Simulation summary

At the GGA-PBEsol level, the (11-20) surface of Pt2NiSi4 (R-3m) (5.7 Å film) shows a γ_surf of 1.50 J/m².
At the GGA-PBEsol level, ordered In₀.₂Al₀.₈P₀.₈As₀.₂(100) (No. 44) (7.9 Å thick) shows a γ_surf of 0.86 J/m².
According to GGA-PBEsol, Bi₃AsS₃(010) (No. 11) (8.2 Å thick) has a γ_surf of 0.35 J/m².
At the HSE level, Ag₂GaBO₄(100) (No. 82) (9.7 Å thick) shows a γ_surf of 1.07 J/m².
At the GGA-PBEsol level, the (010) surface of Bi4SeTe5 (C2/m) (4.3 Å film) shows a γ_surf of 0.28 J/m².
According to r2SCAN+SOC, Ag₂CuIn₄(100) (No. 12) (11.9 Å thick) (remark: doubtful: it includes the strain energy of another functional's geometry) has a γ_surf of 0.79 J/m².
According to EAM (force field), AgCu₃(001) (No. 129) (13.7 Å thick) has a γ_surf of 0.93 J/m².
At the r²SCAN level, LaYPt₂(110) (No. 38) (10.2 Å thick) shows a γ_surf of 1.02 J/m².
At the DFT-LDA level, NiAs-type cobalt monoantimonide(112̄0) (No. 194) (5.7 Å thick) (remark: doubtful: it includes the strain energy of another functional's geometry) shows a γ_surf of 1.87 J/m².
According to GGA-PBEsol, ordered Cd₀.₄Zn₀.₆S₀.₂Se₀.₈(100) (No. 5) (4.6 Å thick) has a γ_surf of 0.61 J/m².
According to HSE, Pd₂AsSe(001) (No. 14) (8.5 Å thick) (remark: doubtful: it includes the strain energy of another functional's geometry) has a γ_surf of 0.70 J/m².
At the GAM level, the (110) surface of TiNi3Zn2 (P4/mmm) (3.8 Å film) (remark: doubtful: it includes the strain energy of another functional's geometry) shows a γ_surf of 1.73 J/m².
According to HSE, Ca₄PtAu(101) (No. 123) (8.1 Å thick) (remark: doubtful: it includes the strain energy of another functional's geometry) has a γ_surf of 0.44 J/m².
At the MS0 level, BaPtPdIn₂(100) (No. 129) (4.7 Å thick) (remark: doubtful: it includes the strain energy of another functional's geometry) shows a γ_surf of 0.70 J/m².
According to HSE, magnesium bismuthide(0001) (No. 167) (17.2 Å thick) (remark: doubtful: it includes the strain energy of another functional's geometry) has a γ_surf of 0.34 J/m².
At the MS-B86bl level, Ag₃TeS₃(001) (No. 11) (8.1 Å thick) shows a γ_surf of 0.17 J/m².
At the HSE level, orthorhombic cobalt diselenide(010) (11.4 Å thick) (remark: doubtful: it includes the strain energy of another functional's geometry) shows a γ_surf of 0.26 J/m².
At the PET-OMat-S (machine-learned potential) level, HfCo₄Ge₆(100) (No. 121) (9.2 Å thick) shows a γ_surf of 1.58 J/m².
According to GGA-PBEsol, magnesium sulfate(110) (No. 141) (11.6 Å thick) has a γ_surf of 0.44 J/m².
At the WC level, vanadium monoxide(100) (No. 129) (7.0 Å thick) (remark: doubtful: it includes the strain energy of another functional's geometry) shows a γ_surf of 1.43 J/m².
According to r²SCAN, Fr₂Ni₃S₄(110) (No. 69) (5.1 Å thick) has a γ_surf of 0.65 J/m².
At the GGA-PBEsol level, CuAsO₄(110) (No. 109) (4.5 Å thick) shows a γ_surf of 0.45 J/m².
At the HSE level, LaYAsSb(112̄0) (No. 160) (8.6 Å thick) (remark: doubtful: it includes the strain energy of another functional's geometry) shows a γ_surf of 1.09 J/m².
According to r2SCAN+SOC, the (100) surface of InGa2As2Sb (I-4m2) (4.2 Å film) (remark: doubtful: it includes the strain energy of another functional's geometry) has a γ_surf of 0.48 J/m².
At the HSE level, rubidium calcium chloride(101) (No. 127) (6.5 Å thick) shows a γ_surf of 0.22 J/m².
According to r²SCAN, the (100) surface of Ba3Al2Ge2 (Immm) (8.6 Å film) has a γ_surf of 0.76 J/m².
At the DFT-LDA level, Au₈AgZn₆(101̄1) (No. 148) (11.9 Å thick) (remark: doubtful: it includes the strain energy of another functional's geometry) shows a γ_surf of 1.02 J/m².
According to GGA-PBEsol, orthorhombic nickel germanide(100) (No. 62) (10.6 Å thick) has a γ_surf of 2.04 J/m².
According to r²SCAN, VIr₃In₂(110) (No. 123) (4.1 Å thick) has a γ_surf of 1.72 J/m².
According to LAK, the (010) surface of GaAlN2 (Pna21) (9.4 Å film) (remark: doubtful: it includes the strain energy of another functional's geometry) has a γ_surf of 2.23 J/m².
At the WC level, Hf₃Zn₂(101) (No. 123) (6.3 Å thick) (remark: doubtful: it includes the strain energy of another functional's geometry) shows a γ_surf of 2.30 J/m².
At the HSE12 level, Au₃In₄Bi₃(112̄0) (No. 156) (4.4 Å thick) (remark: doubtful: it includes the strain energy of another functional's geometry) shows a γ_surf of 0.35 J/m².